Calculated properties

Task: estimate the r2SCAN+rVV10 result for a (0001)-oriented rhombohedral Ba2PtZn surface (space group R3m).
Answer: E_surf 0.29 J/m²